Crystal	System	Method	Remark	Result
pristine Cu(100)	ordered monolayer of the thiol C11H25NS (R-SH → RS* + ½ H2, R = 11-aminoundecyl), molecular coverage 5.26 nm⁻², 2 per periodic cell	rev-vdW-DF2	without the metal adatoms that real thiolates bind	number of gauche dihedrals in the tail chains 0 per cell; mean number of adsorbate–substrate bonds 4 per molecule; mean molecule–substrate sulfur–copper bond distance 2.41 Å
hydroxylated rutile SnO2(110), with 4.7 terminal OH and 4.7 bridging OH per nm²	ordered monolayer of the aminosilane C12H29NSi (O-H* + R-SiMe2(NMe2) → O-SiMe2R* + HNMe2, R = octyl), molecular coverage 3.11 nm⁻², 2 per periodic cell	rev-vdW-DF2	sensitive to the slab's thickness	number of gauche dihedrals in the tail chains 0 per cell; mean number of adsorbate–substrate bonds 1 per molecule; mean molecule–substrate silicon–oxygen bond distance 1.73 Å
bare (-111) surface of the monoclinic polymorph of ZrO2	ordered monolayer of the phosphonic acid C11H26NO3P (R-PO(OH)2 → RPO3H* + H*, R = 11-aminoundecyl, H* on a surface anion), molecular coverage 2.25 nm⁻², 1 per periodic cell	rev-vdW-DF2	protons moved, so the layer isn't quite the equation's product	number of gauche dihedrals in the tail chains 0 per cell; mean number of adsorbate–substrate bonds 3 per molecule; mean molecule–substrate oxygen–zirconium bond distance 2.19 Å
bare tetragonal SrTiO3(001), TiO2-ended	ordered monolayer of the amine C4H11N (R-NH2 → RNH2*, R = butyl), molecular coverage 4.95 nm⁻², 3 per periodic cell	rev-vdW-DF2	-	number of gauche dihedrals in the tail chains 0 per cell; mean number of adsorbate–substrate bonds 1 per molecule; mean molecule–substrate nitrogen–titanium bond distance 2.29 Å
hydroxylated α-Al2O3(1-102) with 4.1 terminal and 4.1 bridging OH per nm²	ordered monolayer of the silanetriol C12H28O3Si (O-H* + R-Si(OH)3 → O-Si(OH)2R* + H2O, R = dodecyl), molecular coverage 4.11 nm⁻², 1 per periodic cell	rev-vdW-DF2	the silanes aren't cross-linked; protons moved, so the layer isn't quite the equation's product	number of gauche dihedrals in the tail chains 0 per cell; mean number of adsorbate–substrate bonds 2 per molecule; adsorbate–substrate bond distance r(Si–O) 1.63 Å; adsorbate–substrate bond distance r(O–Al) 1.79 Å
clean (110) facet of RuAl	ordered monolayer of the amine C8H19N (R-NH2 → RNH2*, R = octyl), molecular coverage 5.32 nm⁻², 2 per periodic cell	rev-vdW-DF2	r2SCAN+rVV10's magnetism here may be an artefact	number of gauche dihedrals in the tail chains 0 per cell; mean number of adsorbate–substrate bonds 1 per molecule; mean molecule–substrate nitrogen–ruthenium bond distance 2.27 Å
bare Ni(111)	ordered monolayer of the alkyne C20H38 (R-C≡CH → RCC* + ½ H2, R = octadecyl), 5.5 molecules per nm², 2 per cell	rev-vdW-DF2	-	number of gauche dihedrals in the tail chains 0 per cell; mean number of adsorbate–substrate bonds 5.5 per molecule; mean molecule–substrate carbon–nickel bond distance 1.96 Å
pristine Co(0001)	ordered monolayer of the phosphonic acid C6H6F9O3P (R-PO(OH)2 → RPO3H* + ½ H2, R = 1H,1H,2H,2H-perfluorohexyl), molecular coverage 2.72 nm⁻², 1 per periodic cell	rev-vdW-DF2	-	number of gauche dihedrals in the tail chains 0 per cell; mean number of adsorbate–substrate bonds 3 per molecule; mean molecule–substrate oxygen–cobalt bond distance 2.10 Å
clean (100) facet of TiC	ordered monolayer of the thiol C10H5F17S (R-SH → RS* + ½ H2, R = 1H,1H,2H,2H-perfluorodecyl), molecular coverage 2.68 nm⁻², 1 per periodic cell	rev-vdW-DF2	-	number of gauche dihedrals in the tail chains 0 per cell; mean number of adsorbate–substrate bonds 3 per molecule; adsorbate–substrate bond distance r(S–C) 1.81 Å; mean molecule–substrate sulfur–titanium bond distance 2.54 Å